Calculated properties

Crystal & Symmetry & Case & Functional & Remark & Calculated band gap [eV] & measured \\
\hline
tetragonal W2Ni4Al3Ge3 (tungsten nickel aluminum germanide) & I4/mmm & - & HSE06 & - & 0.00 & - \\
monoclinic ordered Na0.5Li0.5CsS & C2/m & - & B1WC & - & 2.95 & - \\
chalcopyrite zinc germanium diarsenide & - & (001) biaxial strain, ε_∥ = +3.6%, ε_⊥ = 0 & HSE06 & - & 0.43 & unstrained ZnGeAs2 (chalcopyrite, I-42d): band gap 1.15 eV (300 K) \\
orthorhombic V2O3 (vanadium trioxide) & Immm & - & HSE06 & - & 0.00 & V2O3 (phase not stated): band gap 0.66 eV (low-temperature insulating phase) \\
monoclinic ordered Zr0.5Ti0.5VN & Pm & - & r2SCAN & - & 0.00 & - \\
monoclinic Sr5ZnO6 (strontium zinc oxide) & C2/m & - & HSE06 & - & 4.24 & - \\
tetragonal TiRuPdGa intermetallic & I-4m2 & with the lattice vectors of ZrRuPdGa & PBEsol & - & 0.00 & - \\
cubic TaTiFe4 intermetallic & F-43m & - & r2SCAN+rVV10 & doubtful & 0.00 & - \\
B5Bi2As2Sb & R3m & - & HSE06 & - & 0.95 & - \\
orthorhombic CsLiAuBi intermetallic & Ama2 & - & evGW0@PBEsol & - & 0.61 & - \\
Ag2Zn & Fmmm & - & optB86b-vdW & - & 0.00 & - \\
tetragonal GaAl2BN4 & I-4 & - & HSE06 & - & 4.32 & - \\
trigonal ordered In0.5Al1.5NAs & P3m1 & (11-20)-plane biaxial strain: +1% & HSE06 & - & 0.00 & - \\
trigonal HfTiVN3 (hafnium titanium vanadium nitride) & P3m1 & (0001) biaxial strain, ε_∥ = +1.6%, ε_⊥ = 0 & HSE06 & - & 0.00 & - \\
TiTaNbRu3 & P4mm & - & HSE12 & - & 0.00 & - \\
orthorhombic ordered Mg0.75Zn0.25O & Imm2 & - & rMS-RPBEl & - & 2.78 & - \\